r2SCAN+rVV10 gives zirconium iron germanide (Zr<sub>2</sub>Fe<sub>3</sub>Ge) in #194 a N(E) within ~0.4 eV of E<sub>F</sub> of 0.500 states/eV per atom, a spin polarization P close to the Fermi level of -4.43 % and a largest atomic spin magnetic moment of 2.352 μB.